O vacancy with added NH near the interface of Al2SiO5 on GaN(0001), interface 1, GaN (0001) (Ga face)/amorphous Al2SiO5, d = 0.8 Å into the Al2SiO5; hybrid DFT (HSE06) (remark: one site in one model); net spin magnetic moment in charge state +2: 0.00 μB
V_Si near the Si2N2O/Si(001) interface, 5.2 Å from interface 1 into the Si, bonded to 4 Si atoms; hybrid DFT (HSE06) (remark: one site in one model); net spin magnetic moment in charge state -1: 1 μB; shortest distance between Si atoms on opposite sides of the vacancy, charge state -1: 2.63 Å; maximum on-site spin moment from Hirshfeld partitioning, on Si, charge state -1: 0.22 μB
one O2 molecule on free-standing pristine monolayer InSe, at the transition state for passing through; HSE06-D3(BJ) on r2SCAN+rVV10 geometries (remark: the gas bonds to the opening on its way, and may stay there; the molecule can also react with the sheet); total spin magnetic moment: 2 μB; theoretical zone-center energy gap in a periodic sheet of 64 atoms: 1.02 eV
substitutional Al on an Hf site near the amorphous HfO2/amorphous Al2O3 interface, 1.6 Å from interface 2 in a-HfO2, coordinated by 7 O; hybrid DFT (HSE06) (remark: one site in one model); net spin magnetic moment in charge state -1: 0.00 μB; minimum bond length at the Al atom (Al–O bond), charge state -1: 1.719 Å; IAO partial charge on Al (charge state -1): 1.23 e
substitutional In on an Al site near the amorphous Al2O3/amorphous InGa3Zn2O8 interface, 2.3 Å from interface 2 in a-Al2O3, coordinated by 4 O; hybrid DFT (HSE06) (remark: one site in one model); net spin magnetic moment in charge state 0: 0.00 μB; minimum bond length at the In atom (In–O bond), charge state 0: 2.007 Å; IAO partial charge on In (charge state 0): 1.30 e
O interstitial near the interfaces of HfO2 on SiO2 on Si(001), 1.9 Å into the amorphous HfO2 from interface 2, the first interface of SiO2 with HfO2, bonded to 2 Hf + 1 O at charge 0, bonded to 3 Hf at charge -2; hybrid DFT (HSE06) (remark: one site in one model); net spin magnetic moment in charge state -2: 0.00 μB; minimum bond length at the O atom (O–Hf bond), charge state -2: 2.056 Å; IAO partial charge on O (charge state -2): -0.79 e
an O vacancy with added N near the interface of monoclinic HfO2(001) on amorphous SiO2, 1.5 Å into the monoclinic HfO2 from interface 1; hybrid DFT (HSE06) (remark: one site in one model); net spin magnetic moment in charge state 0: 1 μB; minimum bond length at the N atom (N–Hf bond), charge state 0: 2.122 Å; IAO partial charge on N (charge state 0): -0.70 e; maximum on-site spin moment from Hirshfeld partitioning, on N, charge state 0: 0.76 μB
Si dangling-bond site backed by three N and substituted with Sb, near the interface of Si3N4 on the polar orientations of GaN, interface 2, GaN (000-1) (N face)/amorphous Si3N4, d = 5.1 Å into the Si3N4; hybrid DFT (HSE06) (remark: one site in one model); net spin magnetic moment in charge state 0: 0.00 μB; minimum bond length at the Sb atom (Sb–N bond), charge state 0: 1.991 Å; IAO partial charge on Sb (charge state 0): 1.25 e
H interstitial close to the Ge(001)/GeO2 interface, 7.7 Å into Ge from interface 2, 2 Ge bonds at q = +1, 1 Ge bonds at q = -1; hybrid DFT (HSE06) (remark: one site in one model); net spin magnetic moment in charge state +1: 0.00 μB; minimum bond length at the H atom (H–Ge bond), charge state +1: 1.660 Å; IAO partial charge on H (charge state +1): -0.10 e
Zn on Si's site near the interface of amorphous SiO2 on amorphous InGaZnO4, 2.1 Å into the amorphous SiO2 from interface 2, at a site bonded to 4 O; hybrid DFT (HSE06) (remark: one site in one model); net spin magnetic moment in charge state -1: 1 μB; minimum bond length at the Zn atom (Zn–O bond), charge state -1: 1.827 Å; IAO partial charge on Zn (charge state -1): 1.54 e; maximum on-site spin moment from Hirshfeld partitioning, on O, charge state -1: 0.49 μB
one Cl atom on defective freestanding ML 1H-WS2 (single S vacancy in the top plane), landing site on approach from below; HSE06-D3(BJ) on r2SCAN+rVV10 geometries; total spin magnetic moment: 1 μB; theoretical zone-center energy gap in a periodic sheet of 80 atoms: 1.46 eV
N vacancy near the interface of pseudomorphic Al0.5Ga0.5N on GaN(0001), 1.5 Å deep on the Al0.5Ga0.5N side of interface 2 with N-polar (000-1) GaN, 2 Al + 2 Ga neighbours; hybrid DFT (HSE06) (remark: one site in one model); net spin magnetic moment in charge state +3: 0.00 μB; shortest Al-Ga distance across the vacancy in charge state +3: 3.97 Å
S on N's site with added H near the interface of SiO2 on the polar faces of GaN, depth 3.9 Å in the GaN, Ga-polar (0001) face against SiO2, interface 1; hybrid DFT (HSE06) (remark: one site in one model); net spin magnetic moment in charge state 0: 0.00 μB
O vacancy with added 2 H near the interface of SiO2 on Si(001) (model 3), within non-crystalline SiO2, 0.4 Å from interface no. 1; hybrid DFT (HSE06) (remark: one site in one model); net spin magnetic moment in charge state +2: 0.00 μB
lone O2 molecule on free-standing graphene with an N_4-divacancy complex, i.e. 4 rim atoms replaced by N, at the saddle point for passage through the sheet; HSE06-D3(BJ) on r2SCAN+rVV10 geometries (remark: the gas bonds to the opening on its way, and may stay there; the molecule splits and forms again on the way; the molecule can also react with the sheet); total spin magnetic moment: 2 μB
interstitial-type O defect near the boundary of a SiO2 layer on Si3N4, 1.5 Å from interface 2 in a-Si3N4, bonded to 3 Si for q = +2 and to 2 Si for q = -2; hybrid DFT (HSE06) (remark: one site in one model; the defect moves or rebonds away from this site; its depth differs with its charge); net spin magnetic moment in charge state -1: 1 μB; minimum bond length at the O atom (O–Si bond), charge state -1: 1.617 Å; IAO partial charge on O (charge state -1): -0.90 e; maximum on-site spin moment from Hirshfeld partitioning, on O, charge state -1: 0.45 μB
O_i near the SiO2/4H-SiC(1-100) interface, a-SiO2, 4.7 Å from interface 2, bonding 1 O + 1 Si (charge 0) / 2 Si (charge -2); hybrid DFT (HSE06) (remark: one site in one model); net spin magnetic moment in charge state -2: 0.00 μB; minimum bond length at the O atom (O–Si bond), charge state -2: 1.610 Å; IAO partial charge on O (charge state -2): -0.94 e
Te on Si's site near the interface of pseudomorphic Si0.75Ge0.25 on Si(001), 2.0 Å from interface 1 into the Si, bonded to 4 Si atoms; hybrid DFT (HSE06) (remark: one site in one model); net spin magnetic moment in charge state +1: 1 μB; minimum bond length at the Te atom (Te–Si bond), charge state +1: 2.635 Å; IAO partial charge on Te (charge state +1): 0.30 e; maximum on-site spin moment from Hirshfeld partitioning, on Si, charge state +1: 0.10 μB
a Si vacancy near the interface of ZrO2/SiO2 on Si(001), 7.2 Å into the Si from interface 1, the upper (001) face of Si against SiO2, at a site bonded to 4 Si; hybrid DFT (HSE06) (remark: one site in one model; the defect moves or rebonds away from this site); net spin magnetic moment in charge state -1: 1 μB; shortest distance between Si atoms on opposite sides of the vacancy, charge state -1: 2.42 Å; maximum on-site spin moment from Hirshfeld partitioning, on Si, charge state -1: 0.44 μB
V_O + S near the interface of amorphous Al2O3 on beta-Ga2O3(-201), within non-crystalline Al2O3, 1.1 Å from interface no. 1; hybrid DFT (HSE06) (remark: one site in one model); net spin magnetic moment in charge state +1: 1 μB; minimum bond length at the S atom (S–Al bond), charge state +1: 2.221 Å; IAO partial charge on S (charge state +1): 0.02 e; maximum on-site spin moment from Hirshfeld partitioning, on S, charge state +1: 0.62 μB
N on O's site near the interface of amorphous Al2O3 on amorphous InGaZn4O7, 2.3 Å into the amorphous Al2O3 from interface 1, at a site bonded to 4 Al; hybrid DFT (HSE06) (remark: one site in one model); net spin magnetic moment in charge state +1: 0.00 μB; minimum bond length at the N atom (N–O bond), charge state +1: 1.489 Å; IAO partial charge on N (charge state +1): -0.75 e
indium dangling bond with two P neighbours and one O neighbour plus an added Cl atom, near a HfO2/InP(001) (In-terminated) interface, depth 1.0 Å in InP from interface 2, between its lower cation-terminated (001) face and HfO2; hybrid DFT (HSE06) (remark: one site in one model; the passivant also bonds to other atoms); net spin magnetic moment in charge state +2: 0.00 μB; minimum bond length at the Cl atom (Cl–In bond), charge state +2: 2.755 Å; IAO partial charge on Cl (charge state +2): -0.34 e
an extra Rh atom in amorphous SiOₓ with x = 1.5, charge +1, mean over cells' lowest sites; DFT (r2SCAN) (remark: the glass is a bond-switching model); total magnetic moment: 0.0 μB
Ge dangling bond (backed by two Si and one Ge) with B in place of the Ge near the interface of SiO2 on relaxed Si0.5Ge0.5(001), distance from interface 1 into the Si0.5Ge0.5: 0.9 Å; hybrid DFT (HSE06) (remark: one site in one model); net spin magnetic moment in charge state -1: 1 μB; minimum bond length at the B atom (B–Si bond), charge state -1: 2.007 Å; IAO partial charge on B (charge state -1): -0.76 e; maximum on-site spin moment from Hirshfeld partitioning, on B, charge state -1: 0.48 μB